{"formula": "4H-silicon carbide", "sg": "P63mc", "case": "N_C defect, 4H polytype, charge +1, on the C site with 4 Si at 1.88 to 1.90 Å", "xc": "r2SCAN", "remark": "such values missed their lab check; the frozen core may make Si's shifts 10 to 20% too large", "initial-state Si 2p binding-energy shift from the perfect crystal (mean over 4 atoms 1.9 Å from the defect's centre) [eV]": 1.04}
{"formula": "beta-silicon nitride", "sg": "P63/m", "case": "Si_N-V_N pair, charge +2, on the N site with 3 Si at 1.73 to 1.74 Å and the N site with 3 Si at 1.73 Å", "xc": "r2SCAN", "remark": "such values missed their lab check; the frozen core may make Si's shifts 10 to 20% too large", "initial-state Si 2p binding-energy shift from the perfect crystal (one atom 3.4 Å from the defect's centre) [eV]": 1.29, "initial-state Si 2p binding-energy shift from the perfect crystal (one atom 3.7 Å from the defect's centre) [eV]": 1.40}
{"formula": "alpha-quartz silica", "case": "C_O-F_i pair, charge -1", "xc": "r2SCAN", "remark": "such values missed their lab check; the frozen core may make Si's shifts 10 to 20% too large", "initial-state Si 2p binding-energy shift from the perfect crystal (one atom 2.1 Å from the defect's centre, the lower in value of 2 sorts there) [eV]": -2.13, "initial-state Si 2p binding-energy shift from the perfect crystal (one atom 2.1 Å from the defect's centre, the higher in value of 2 sorts there) [eV]": -2.07, "initial-state Si 2p binding-energy shift from the perfect crystal (one atom 3.0 Å from the defect's centre) [eV]": -0.73, "initial-state Si 2p binding-energy shift from the perfect crystal (one atom 3.6 Å from the defect's centre) [eV]": -0.68}
{"formula": "c-silicon", "case": "Sn_Si-V_Si pair, charge -2", "xc": "r2SCAN", "remark": "such values missed their lab check; one k-point can split like atoms by about 0.3 eV; the frozen core may make Si's shifts 10 to 20% too large", "initial-state Si 2p binding-energy shift from the perfect crystal (mean over 6 atoms 2.8 Å from the defect's centre) [eV]": -0.84, "initial-state Si 2p binding-energy shift from the perfect crystal (mean over 4 atoms 4.1 Å from the defect's centre) [eV]": -0.65, "initial-state Si 2p binding-energy shift from the perfect crystal (mean over 6 atoms 4.7 Å from the defect's centre) [eV]": -0.37}